Formula & Case & Method & Remark & Result \\
\hline
amorphous InGaZnO_x (In/Ga/Zn molar ratio 2/1/1) & O atom (neighbours Ga at 1.89 Å (which has 4 O), Zn at 2.02 Å (4 O), In at 2.27 Å (6 O), In at 2.35 Å (6 O)), sample 6, generated by quenching, no defect introduced, smeared by 1 eV, energy axis anchored to the peak position measured for ZnO & r2SCAN with a full core hole & such values missed their lab check; a learned potential made the glass & leading-edge position of the O K-edge XAS at σ$_{abs}$ = 0.25 Mb 531.95 eV; O K-edge XAS intensity-weighted average energy (IWAE, 528–548 eV) 538.44 eV; O K-edge XAS peak position (1st of 2 peaks) 534.4 eV; O K-edge XAS peak position (peak 2 of 2) 538.6 eV \\
In-Zn-O in the amorphous phase (In:Zn at. ratio 2:1) & O atom (neighbours Zn at 2.08 Å (which has 5 O), In at 2.11 Å (6 O), In at 2.11 Å (5 O), In at 2.50 Å (6 O)), sample 5, generated by quenching, no defect introduced, smeared by 1 eV, energy axis anchored to the peak position measured for ZnO & r2SCAN with half a core hole & such values missed their lab check; a learned potential made the glass & leading-edge position of the O K-edge XAS at σ$_{abs}$ = 0.25 Mb 531.48 eV; O K-edge XAS intensity-weighted average energy (IWAE, 528–548 eV) 538.06 eV; O K-edge XAS peak position (1st of 3 peaks) 533.9 eV; O K-edge XAS peak position (peak 2 of 3) 536.8 eV; energy of the 3rd of 3 absorption maxima at the oxygen K edge 539.2 eV \\